According to LAK on r²SCAN geometries, an In atom (bonded to 6 O at 2.11 to 2.29 Å) in amorphous In-Ga-Zn-O (In:Ga:Zn = 2:3:1) (defect-free quenched configuration #3) (remark: such values missed their lab check, which had only other elements; a learned potential made the glass) has a C_Q(¹¹⁵In) of -154 MHz.
According to r²SCAN with semicore states, an In atom (bonded to 6 O at 2.12 to 2.29 Å) in amorphous In-Zn oxide (In:Zn = 5:1) (defect-free, quenched sample 4) (remark: such values missed their lab check, which had only other elements; a learned potential made the glass) has a C_Q(¹¹⁵In) of 173 MHz.
According to r²SCAN with semicore states, an In atom (bonded to 6 O at 2.07 to 2.35 Å) in amorphous In-Ga-Zn-O (In:Ga:Zn = 5:1:6) (defect-free quenched configuration #5) (remark: such values missed their lab check, which had only other elements; a learned potential made the glass) has a C_Q(¹¹⁵In) of -216 MHz.
According to r²SCAN with semicore states, an In atom (bonded to 6 O at 2.05 to 2.38 Å) in amorphous In-Ga-Zn oxide (In:Ga:Zn = 3:1:1) (defect-free, quenched sample 8) (remark: such values missed their lab check, which had only other elements; a learned potential made the glass) has a C_Q(¹¹⁵In) of 196 MHz.
At the r²SCAN level, an In atom (bonded to 6 O; 3.97 Å from the defect) at an O vacancy with one H 4.2 Å away (charge -1; as H on metal; the missing O was bonded to 1 In and 2 Ga; the metals nearest to the vacant site are Zn at 1.7 Å, In at 1.8 Å, In at 2.3 Å, In at 2.4 Å and Ga at 3.5 Å) in amorphous In-Ga-Zn-O (In:Ga:Zn = 4:1:1) (remark: such values missed their lab check, which had only other elements; a learned potential made the glass; metals trap two of the electrons, and in HSE06 such forms are almost never as stable as charge +1) shows a C_Q(¹¹⁵In) of -179 MHz and an electric field gradient asymmetry parameter of 0.88.
According to LAK on r²SCAN geometries, an In atom (bonded to 6 O at 2.06 to 2.34 Å) in a-In-Ga-O (cation ratio In:Ga = 2:1) (defect-free quenched configuration #7) (remark: such values missed their lab check, which had only other elements; a learned potential made the glass) has a C_Q(¹¹⁵In) of -315 MHz.
At the LAK on r²SCAN geometries level, an In atom (bonded to 5 O; to 6 O without the defect; 2.71 Å from the defect) at an O vacancy (charge 0; the missing O was bonded to 3 In and 2 Zn; nearest metals Zn at 1.6 Å, In at 1.9 Å, In at 2.4 Å, Zn at 2.4 Å and In at 2.7 Å) in a-In-Zn-O (cation ratio In:Zn = 1:2) (remark: such values missed their lab check, which had only other elements; a learned potential made the glass; includes a lasting rearrangement of the glass) shows a C_Q(¹¹⁵In) of -293 MHz.
According to HSE06 on r²SCAN geometries, an In atom (bonded to 6 O; 2.63 Å from the defect) at interstitial H (charge +1; as a hydroxyl; nearest metals Ga at 2.4 Å, In at 2.6 Å, Ga at 2.7 Å, Ga at 3.1 Å and Ga at 3.2 Å) in amorphous In-Ga-Zn oxide (In:Ga:Zn = 3:2:1) (remark: such values missed their lab check, which had only other elements; a learned potential made the glass; includes a lasting rearrangement of the glass) has a C_Q(¹¹⁵In) of 128 MHz.
At the r²SCAN level, an In atom (bonded to 5 O; 2.58 Å from the defect) at interstitial H (charge -1; as a hydroxyl; nearest metals In at 2.5 Å, In at 2.6 Å, In at 2.6 Å, In at 2.7 Å and In at 3.0 Å) in In2O3 in the amorphous phase (remark: such values missed their lab check, which had only other elements; a learned potential made the glass; it may ionize in a larger cell; metals trap two of the electrons, and in HSE06 such forms are almost never as stable as charge +1; includes a lasting rearrangement of the glass) shows a C_Q(¹¹⁵In) of 186 MHz and an electric field gradient asymmetry parameter of 0.47.
At the LAK on r²SCAN geometries level, an In atom (bonded to 6 O; 3.69 Å from the defect) at interstitial H (charge +1; as a hydroxyl; nearest metals Zn at 2.4 Å, In at 2.5 Å, Zn at 2.7 Å, In at 2.7 Å and Ga at 3.0 Å) in amorphous In-Ga-Zn-O (In:Ga:Zn = 2:1:3) (remark: such values missed their lab check, which had only other elements; a learned potential made the glass; includes a lasting rearrangement of the glass) shows a C_Q(¹¹⁵In) of 212 MHz.
At the r²SCAN level, an In atom (bonded to 6 O; 2.74 Å from the defect) at interstitial H (charge +1; as a hydroxyl; nearest metals Ga at 2.5 Å, Ga at 2.5 Å, Zn at 2.6 Å, In at 2.7 Å and In at 2.7 Å) in amorphous In-Ga-Zn-O (In:Ga:Zn = 2:1:2) (remark: such values missed their lab check, which had only other elements; a learned potential made the glass; includes a lasting rearrangement of the glass) shows a C_Q(¹¹⁵In) of -201 MHz and an electric field gradient asymmetry parameter of 0.36.
At the LAK on r²SCAN geometries level, an In atom (bonded to 6 O at 2.11 to 2.45 Å) in amorphous In-Ga oxide (In:Ga = 3:1) (defect-free, quenched sample 6) (remark: such values missed their lab check, which had only other elements; a learned potential made the glass) shows a C_Q(¹¹⁵In) of 190 MHz.
At the r²SCAN level, an In atom (bonded to 5 O; to 6 O without the defect; 3.31 Å from the defect) at interstitial H (charge -1; as a hydroxyl; nearest metals Ga at 2.3 Å, Ga at 2.4 Å, Ga at 2.6 Å, Ga at 3.0 Å and In at 3.3 Å) in a-In-Ga-O (cation ratio In:Ga = 1:2) (remark: such values missed their lab check, which had only other elements; a learned potential made the glass; metals trap two of the electrons, and in HSE06 such forms are almost never as stable as charge +1) shows a C_Q(¹¹⁵In) of 332 MHz and an electric field gradient asymmetry parameter of 0.19.
At the HSE06 on r²SCAN geometries level, an In atom (with a share of the trapped electrons; neighbours O at 2.20, 2.22, 2.23 and 2.40 Å; nearest metal In at 2.94 Å; 3.37 Å from the defect) at interstitial H (charge -1; as a hydroxyl; nearest metals In at 2.4 Å, In at 2.7 Å, In at 2.7 Å, In at 3.3 Å and In at 3.4 Å) in amorphous In-Zn oxide (In:Zn = 2:1) (remark: such values missed their lab check, which had only other elements; a learned potential made the glass; it may ionize in a larger cell; metals trap two of the electrons, and in HSE06 such forms are almost never as stable as charge +1) shows a C_Q(¹¹⁵In) of 231 MHz and an electric field gradient asymmetry parameter of 0.43.